We ran r2SCAN+rVV10 on the (111) surface plane of K2HgTe (Fm-3m) and found that its ionization potential (IP) is 3.67 eV. We ran r2SCAN+rVV10 on GdCu8Cd3GaGe3Te4Se12 (Pm) (remark: the magnetic order is undecided) and found that its highest magnetic moment on any atom is 6.99 Bohr magnetons, its spontaneous magnetization is 0.11 T and its E(lowest non-FM order) − E(FM) is -1 meV per magnetic atom. We ran optB86b-vdW on CuPdTe2 (R3m) and found that its formation energy is -0.14 eV atom⁻¹. When ScTiW2 (P4/nmm) is calculated with r2SCAN, the calculated density is 10.45 g cm⁻³, the E_coh is 6.13 eV atom⁻¹ and the D(EF) is 0.569 per eV per atom. We ran r2SCAN on the (211) surface plane of Hf3BN (Pnma) and found that its E_vac − EF is 4.09 eV. We ran r2SCAN+rVV10 on Zn2TaN3 (Cmc21) and found that its volume is 12.5 Å³ per atom. When the (112) surface plane of SrCu2Al2 (I4/mmm) is calculated with r2SCAN, the E_vac − EF is 3.42 eV. When the (11-20) surface of Cu3Pa7O19 (P63/m) is calculated with r2SCAN, the surface energy σ is 0.95 J m-2. We ran r2SCAN on the (0001) surface of Hf3TaVSi3N (P-31m) and found that its E_vac − EF is 3.80 eV. We ran r2SCAN+rVV10 on GeNbSe (C2/m) and found that its bulk elastic modulus is 121 GPa. We ran r2SCAN on the (10-10) surface plane of wurtzite LiF and found that its surface energy σ is 0.57 J m-2. Experimentally, LiF (Fm-3m) has a surface energy of 0.34 J/m² (single crystal, solid-vapour). We ran r2SCAN on Ta6N5 (R-3m) and found that its calculated bandgap energy is 0.00 eV. We ran r2SCAN on the (112) surface plane of TaMnAl (Cmcm) and found that its surface energy σ is 2.52 J m-2. When the (100) surface plane of YIrAl (Pnma) is calculated with r2SCAN, the E_vac − EF is 2.84 eV. We ran band alignment (HSE06, as a correction to r2SCAN) on the (100) surface plane of Y2Zr2O7 (Ama2) (against: InP) (remark: a learned potential puts a cut that couldn't be used 0.29 J/m² lower) and found that its E_CBM − E_CBM(InP) at the HSE06 level is 2.99 eV, its hole barrier height Φh from InP (HSE06) is 0.93 eV and its limiting energy barrier from InP at the lowest-energy facet with the HSE06 hybrid functional is 0.93 eV. We ran r2SCAN on UFeAs (Pnma) and found that its bulk elastic modulus is 101 GPa. When the (0001) surface plane of ikunolite (Bi4S3) (R-3m) is calculated with r2SCAN+rVV10, the surface energy σ is 0.19 J m-2. When the (11-20) surface plane of Ir2SnTe (P-6m2) is calculated with r2SCAN, the surface energy σ is 1.08 J m-2. We ran HSE06 on GeSbTe2I (P321) and found that its calculated direct band gap is 1.09 eV. We ran r2SCAN on TiO(OH)2 (P21/c) and found that its formation energy is -2.14 eV atom⁻¹. We ran r2SCAN on RbLa15Ge6Te12 (P-31m) and found that its calculated density is 5.34 g cm⁻³, its E_compound − E_competing phases is 115 meV atom⁻¹, its E_coh is 4.74 eV atom⁻¹ and its D(EF) is 0.41 per eV per atom. When Sc7In2B10Sb (P3m1) is calculated with r2SCAN, the formation energy is -0.75 eV atom⁻¹. When CaAcGe3 (Cmcm) is calculated with r2SCAN, the formation energy is -0.70 eV atom⁻¹. We ran r2SCAN+rVV10 on PdSeS (P212121) and found that its calculated density is 5.86 g cm⁻³, its E_compound − E_competing phases is 14 meV atom⁻¹ and its E_coh is 3.73 eV atom⁻¹. When Ti3VC3N (R3m) is calculated with r2SCAN, the formation energy is -1.14 eV atom⁻¹. We ran r2SCAN on the (20-21) surface of La3Ni2RhZn3 (P-62m) (no spin) and found that its surface energy σ is 1.02 J m-2. We ran r2SCAN+rVV10 on LiBC (P-6m2) and found that its magnetic moment is 0.00 μB per atom. We ran r2SCAN+rVV10 on the (0001) surface plane of NaTi5O4 (P-3m1) and found that its E_vac − EF is 2.93 eV. We ran r2SCAN on the (001) surface plane of Na2CrO3 (Cc) (remark: may be polar) and found that its surface energy σ is 0.66 J m-2. When the (110) surface plane of Cs12HfSiTe2F16 (Cmmm) is calculated with r2SCAN+rVV10 (remark: the crystal distorts in a learned potential), the semi-local DFT electron affinity (EA) is -0.28 eV and the ionization potential (semilocal DFT) is 2.75 eV. When the H interstitial (H_{i}) in CdAlSbSe (R3m) is calculated with r2SCAN, against HSE06's band edges, the donor depth below Ec is 0.30 eV, the acceptor transition level relative to the valence band maximum is 0.93 eV, the depth ΔE of the deepest defect level from the closer of Ec and Ev is 0.30 eV and the H⁺ interstitial formation energy at the valence band edge is 1.04 eV. We ran r2SCAN on Ca2Cd15Al2Si6O32 (P-1) and found that its bulk elastic modulus is 76 GPa.